Q: What does r2SCAN give for NaZr2TaC2S2 (R-3m)?
A: The E_form is -1.31 eV per atom.

Task: estimate the r2SCAN result for ZnGeP2 (P-42c).
Answer: E_form -0.27 eV per atom
In experiments on ZnGeP2 (I-42d), the formation enthalpy is -96.7 kJ/mol, or -0.251 eV/atom.